Simulation summary

rev-vdW-DF2 with HSE06 band edges predicts that Re on Zn's site in ZnTe (space group F-43m) (with the pure elements as reservoirs) (remark: not checked against measurements) has a midgap formation energy of 4.63 eV and a preferred defect charge q with the electron chemical potential at mid-gap of 1 e.